## monoclinic CuScO₂ in C2/m, no. 12
DFT (PBEsol) results
remark: doubtful: it relaxed to a cell whose proportions differ from the given one's by over 8%
elastic constant C44: 18.80 GPa
highest zone-centre vibration of the computed cell: 693.2 cm⁻¹
Poisson's ratio (Hill average): 0.359
longitudinal speed of sound in a polycrystal: 6.737 km/s
transverse speed of sound in a polycrystal: 3.160 km/s
elastic Debye temperature: 455.0 K

## tetragonal Tl₂SnTe in I-42d, no. 122
SevenNet-0 (machine-learned potential) results
elastic constant C44: 4.90 GPa
Poisson's ratio (Hill average): 0.440
longitudinal speed of sound in a polycrystal: 2.406 km/s
transverse speed of sound in a polycrystal: 0.787 km/s
elastic Debye temperature: 78.02 K

## hexagonal BaRuTe in P-6m2, no. 187
PET-OMat-S (machine-learned potential) results
elastic constant C44: 18.03 GPa
Poisson's ratio (Hill average): 0.406

## rhombohedral Ga₂Al₂BSb₅ in R3m, no. 160
PET-OMAD-S (machine-learned potential) results
elastic constant C44: 26.29 GPa
Poisson's ratio (Hill average): 0.274
Vickers hardness (empirical estimate): 4.408 GPa
longitudinal speed of sound in a polycrystal: 4.294 km/s
transverse speed of sound in a polycrystal: 2.395 km/s
elastic Debye temperature: 266.2 K

## LiRh2Mg in Fm-3m
optB86b-vdW results
elastic constant C44: 60.66 GPa
Poisson's ratio (Hill average): 0.372

## trigonal Ga₂Al₂N₃P in P3m1, no. 156
SevenNet-l3i5 (machine-learned potential) results
elastic constant C44: 26.52 GPa
Poisson's ratio (Hill average): 0.358
Vickers hardness (empirical estimate): 5.923 GPa
longitudinal speed of sound in a polycrystal: 6.381 km/s
transverse speed of sound in a polycrystal: 3.003 km/s
elastic Debye temperature: 431.2 K

## MgHgZn2S4 in P3m1
MACE-MPA-0+D3(BJ) (machine-learned potential) results
elastic constant C44: 18.53 GPa
Poisson's ratio (Hill average): 0.353
longitudinal speed of sound in a polycrystal: 4.545 km/s
transverse speed of sound in a polycrystal: 2.168 km/s
elastic Debye temperature: 260.2 K

## MgHg3S2Te2 in R3m
PET-MAD-S 1.6 (machine-learned potential) results
elastic constant C44: 4.30 GPa
Poisson's ratio (Hill average): 0.402
longitudinal speed of sound in a polycrystal: 2.893 km/s
transverse speed of sound in a polycrystal: 1.170 km/s
elastic Debye temperature: 126.7 K

## tetragonal Ba₂CrTaSO₅ in I4mm, no. 107
SevenNet-0 (machine-learned potential) results
remark: not the ground state
elastic constant C44: 56.35 GPa
Poisson's ratio (Hill average): 0.257
longitudinal speed of sound in a polycrystal: 5.032 km/s
transverse speed of sound in a polycrystal: 2.878 km/s
elastic Debye temperature: 384.6 K

## Cu2C in Fm-3m
DFT (PBEsol) results
elastic constant C44: 50.94 GPa
Poisson's ratio (Hill average): 0.339
longitudinal speed of sound in a polycrystal: 6.255 km/s
transverse speed of sound in a polycrystal: 3.089 km/s
elastic Debye temperature: 481.2 K

## CaIn2TiO6 in R3
MACE-MPA-0+D3(BJ) (machine-learned potential) results
elastic constant C44: 52.74 GPa
Poisson's ratio (Hill average): 0.330
longitudinal speed of sound in a polycrystal: 6.376 km/s
transverse speed of sound in a polycrystal: 3.209 km/s
elastic Debye temperature: 460.1 K

## tetragonal Mg₂SnGeP₄ in I-4, no. 82
PET-MAD-S 1.6 (machine-learned potential) results
elastic constant C44: 41.19 GPa
Poisson's ratio (Hill average): 0.297
longitudinal speed of sound in a polycrystal: 5.638 km/s
transverse speed of sound in a polycrystal: 3.030 km/s
elastic Debye temperature: 350.9 K

## rhombohedral RbLuTe₂ in R-3m, no. 166
PET-OMAD-S+D3(BJ) (machine-learned potential) results
elastic constant C44: 26.40 GPa
Poisson's ratio (Hill average): 0.280
longitudinal speed of sound in a polycrystal: 2.941 km/s
transverse speed of sound in a polycrystal: 1.625 km/s
elastic Debye temperature: 167.9 K

## trigonal HfZrVN₃ in P3m1, no. 156
PET-OMat-S (machine-learned potential) results
remark: not the ground state
elastic constant C44: 167.4 GPa
Poisson's ratio (Hill average): 0.262
longitudinal speed of sound in a polycrystal: 6.676 km/s
transverse speed of sound in a polycrystal: 3.792 km/s
elastic Debye temperature: 564.9 K

## tetragonal CuGaSnTe₄ in I-4, no. 82
DFT (LDA) results
elastic constant C44: 24.61 GPa
Poisson's ratio (Hill average): 0.259
longitudinal speed of sound in a polycrystal: 3.211 km/s
transverse speed of sound in a polycrystal: 1.830 km/s
elastic Debye temperature: 195.6 K

## trigonal SrInAs in P3m1, no. 156
PET-OMat-S (machine-learned potential) results
elastic constant C44: 25.49 GPa
Poisson's ratio (Hill average): 0.257
longitudinal speed of sound in a polycrystal: 3.553 km/s
transverse speed of sound in a polycrystal: 2.033 km/s
elastic Debye temperature: 214.5 K

## Cu3Au-type NbIr₃
DFT (r2SCAN) results
elastic constant C44: 262.3 GPa
Poisson's ratio (Hill average): 0.236
longitudinal speed of sound in a polycrystal: 5.809 km/s
transverse speed of sound in a polycrystal: 3.413 km/s
elastic Debye temperature: 458.0 K

## rhombohedral Mg₄N₂ClI in R-3m, no. 166
PET-OMat-S (machine-learned potential) results
elastic constant C44: 22.87 GPa
Poisson's ratio (Hill average): 0.258
longitudinal speed of sound in a polycrystal: 5.978 km/s
transverse speed of sound in a polycrystal: 3.413 km/s
elastic Debye temperature: 447.4 K

## hexagonal MgTi₄AlC₂ in P-6m2, no. 187
MACE-MPA-0 (machine-learned potential) results
elastic constant C44: 53.34 GPa
Poisson's ratio (Hill average): 0.281

## cubic CaYCuSi in F-43m, no. 216
hybrid DFT (HSE06) results
elastic constant C44: 45.06 GPa
Poisson's ratio (Hill average): 0.232
longitudinal speed of sound in a polycrystal: 5.261 km/s
transverse speed of sound in a polycrystal: 3.110 km/s
elastic Debye temperature: 367.3 K

## CdHg3Zn4Te8 in P3m1
Stillinger-Weber (force field) results
elastic constant C44: 14.65 GPa
Poisson's ratio (Hill average): 0.334
longitudinal speed of sound in a polycrystal: 3.285 km/s
transverse speed of sound in a polycrystal: 1.642 km/s
elastic Debye temperature: 174.7 K

## tetragonal MgMnPt₄Au₂N₂ in I4/mmm, no. 139
PET-OMat-S (machine-learned potential) results
remark: not the ground state
elastic constant C44: 38.72 GPa
Poisson's ratio (Hill average): 0.407

## rhombohedral CaAgZn₂ in R-3m, no. 166
PET-OMat-S (machine-learned potential) results
elastic constant C44: 14.82 GPa
Poisson's ratio (Hill average): 0.355
longitudinal speed of sound in a polycrystal: 3.199 km/s
transverse speed of sound in a polycrystal: 1.518 km/s
elastic Debye temperature: 181.9 K

## trigonal LaAuAs in P3m1, no. 156
SevenNet-0 (machine-learned potential) results
remark: doubtful
elastic constant C44: 17.24 GPa
Poisson's ratio (Hill average): 0.399
longitudinal speed of sound in a polycrystal: 3.528 km/s
transverse speed of sound in a polycrystal: 1.448 km/s
elastic Debye temperature: 168.7 K